Computed values

Q: What does DFT-r2SCAN give for monoclinic HfZrSn2S8 [C2/m]?
A: The length of lattice vector a is 12.84 Å, the b-axis length is 7.345 Å and the unit-cell edge length c is 7.351 Å.

Task: estimate the DFT-r2SCAN result for monoclinic CsBC4N4 [C2/c].
Answer: length of lattice vector a 10.39 Å, b-axis length 15.19 Å and unit-cell edge length c 7.346 Å